Computed values

We ran HSE on Al on Hf's site next to F on O's site in HfZrO4 (space group Pc) (polar orthorhombic phase, Hf and Zr in alternate (001) planes, charge +1, spin 1/2, on the O site with 2 Hf and 1 Zr at a mean 2.11 Å, about C1 symmetry) (remark: a lower, rearranged state exists) and found that its net spin magnetization summed over all Al sites is -0.01 electrons, its net spin magnetization summed over all F sites is 0.00 electrons, its net spin magnetization summed over all Hf sites is -0.01 electrons, its net spin magnetization summed over all O sites is 1.03 electrons and its net spin magnetization summed over all Zr sites is -0.01 electrons. We ran rev-vdW-DF2 on the SiH3N(C(CH3)(NCH(CH3)2))(CH(CH3)2) surface species on Cu(111) (remark: a lower, chelated state may have been missed) and found that its change in zero-point vibrational energy (ZPVE) upon adsorption is -0.06 eV, its Bader charge on the adsorbate (net) is -0.09 e, its work function change upon adsorption at one adsorbate per 1.41 nm² is -1.31 eV and its highest harmonic vibrational frequency of the adsorbate is 3121 1/cm. When a Si atom (bonded to 3 O at 1.71 Å and 1 Hf at 3.13 Å; 1.3 Å from the defect's centre; 1.6 Å into the amorphous SiO2 from the Si/SiO2 interface at the channel's upper face) at an O vacancy (charge 0; 2.2 Å into the amorphous SiO2 from the SiO2/HfO2 interface nearest the channel's upper face) in a stack of HfO2/SiO2 on Si(110) is calculated with HSE06 ΔSCF (remark: atoms' shifts narrowly missed their lab check; one small model of the interface; the frozen core made Si's shifts 12% too large in test molecules; includes this model's interface dipole), the binding-energy shift of the Si 2p photoemission line from its mean position in the defect-free Si interior is 1.53 eV. We ran optB86b-vdW on r2SCAN geometries on Ni migration by the interstitial mechanism in TiSi (space group Pnma) (axes b < c < a) (remark: not checked against measurements) and found that its activation energy for migration in the [010] direction is 1.95 eV, its migration barrier in all three dimensions is 2.17 eV and its formation energy of the highest transition state for Ni migration, referenced to bulk Ni is 3.31 eV.